{"formula": "NaGe3P3", "sg": "Pmc21", "case": "temperature: 300", "xc": "HSE", "c-axis lattice thermal conductivity at room temperature from the Boltzmann transport equation with HSE06 [W/(m·K)]": 1.89}
{"formula": "LaRhCu", "sg": "Pnma", "xc": "r²SCAN", "bulk modulus [GPa]": 94}
{"formula": "CaIn(110)", "sg": "Pm-3m", "xc": "r²SCAN+rVV10", "electron work function [eV]": 3.2}
{"formula": "face-centered cubic ruthenium metal", "xc": "r²SCAN+DMFT at 600 K with a fixed double counting", "relative change in resistivity for a tenfold reduction in the assumed scattering rate [%]": 87}
{"formula": "CaHfPt2", "sg": "Fm-3m", "xc": "r²SCAN, with independent particles", "film extinction coefficient at 365 nm": 1.17, "real part of the film's complex refractive index at 365 nm": 2.14}
{"formula": "Cu2CoO4", "sg": "Fd-3m", "xc": "r²SCAN+U", "theoretical energy band gap [eV]": 0.0}
{"formula": "Ti2VPd", "sg": "P4/mmm", "xc": "r²SCAN", "calculated density [g/cc]": 6.84, "E_hull (compound itself excluded from the hull) [meV per atom]": 0, "cohesive energy per atom [eV atom⁻¹]": 4.88, "total DOS at the Fermi energy [per eV per atom]": 0.84}
{"formula": "Co5GaB2", "sg": "Immm", "xc": "r²SCAN, from the optical spectrum", "plasma frequency ωp of the free electrons [eV]": 4.78}
{"formula": "SrHfO3", "sg": "Pnma", "case": "temperature: 600", "xc": "HSE", "c-axis lattice thermal conductivity at 600 K from the Boltzmann transport equation with HSE06 [W/(m·K)]": 2.47}
{"formula": "stannite-type Cu2ZnGeTe4", "xc": "r²SCAN+rVV10", "calculated density [g/cc]": 6.01, "E_hull (compound itself excluded from the hull) [meV per atom]": 14, "cohesive energy per atom [eV atom⁻¹]": 3.21, "total DOS at the Fermi energy [per eV per atom]": 0.04, "experiment": "density = 6.067 g/cm³ (stannite, 300 K, X-ray)"}
{"formula": "AuI (gold monoiodide)", "sg": "P42/ncm", "xc": "r²SCAN+rVV10", "magnetic moment [μB per atom]": 0.0}
{"formula": "CaZnSn2As4", "sg": "I-4", "xc": "r²SCAN+rVV10", "bulk modulus [GPa]": 53}
{"formula": "Tb5SnTe5", "sg": "C2/m", "case": "(010) surface", "xc": "r²SCAN+rVV10", "γ_surf [J/m2]": 0.6}
{"formula": "InSnO2", "sg": "R-3m", "xc": "r²SCAN", "rms Fermi velocity [10⁵ m/s]": 13.10}
{"formula": "In2TiO5", "sg": "Pnma", "xc": "G0W0@r²SCAN, before the exciton", "theoretical G₀W₀ quasiparticle gap (excitonic effects neglected) [eV]": 3.87}
{"formula": "Ti4GaC3", "sg": "P63/mmc", "case": "spin-orbit: if heavy", "xc": "r²SCAN", "300 K resistivity of 8-nm-wide square nanowires from r2SCAN, corrected for spin-orbit interaction where applicable [μΩ cm]": 30.2}
{"formula": "HgCrTeO6", "sg": "P312", "case": "temperature: 300", "xc": "HSE", "remark": "without scattering by spins", "κph at room temperature along the most thermally conductive direction, from the BTE at the HSE06 level [W/(m·K)]": 7.91, "average isotopically pure lattice thermal conductivity at room temperature (BTE, HSE06) [W/(m·K)]": 5.33, "HSE06 lattice thermal conductivity in the a direction at room temperature from the phonon BTE [W/(m·K)]": 7.22, "lattice contribution to the thermal conductivity along b at room temperature (Boltzmann transport, HSE06 hybrid functional) [W/(m·K)]": 5.26, "c-axis lattice thermal conductivity at room temperature from the Boltzmann transport equation with HSE06 [W/(m·K)]": 2.87}
{"formula": "ZrP2Se6", "sg": "R3", "xc": "r²SCAN+rVV10", "calculated density [g/cc]": 4.26, "E_hull (compound itself excluded from the hull) [meV per atom]": -2, "cohesive energy per atom [eV atom⁻¹]": 3.85}
{"formula": "In3CrO6", "sg": "Ia-3", "xc": "r²SCAN+U", "calculated density [g/cc]": 6.66, "E_hull (compound itself excluded from the hull) [meV per atom]": 31}
{"formula": "Ti2GaC MAX phase(10-11)", "xc": "r²SCAN", "γ_surf [J/m2]": 2.2}
{"formula": "Sc2RuAl3", "sg": "P63/mmc", "xc": "r²SCAN+rVV10", "modulus of elasticity in shear [GPa]": 77, "Young modulus [GPa]": 190}
{"formula": "Zr3GeN", "sg": "Cmcm", "xc": "isotropic Eliashberg theory in r²SCAN", "superconducting transition temperature from isotropic Eliashberg theory [K]": 0.2}
{"formula": "Ca4TeSe3", "sg": "R3m", "case": "(11-23) surface", "xc": "r²SCAN", "γ_surf [J/m2]": 0.5}
{"formula": "YB2C2", "sg": "P4/mbm", "xc": "r²SCAN", "magnetic moment [μB per atom]": 0.0}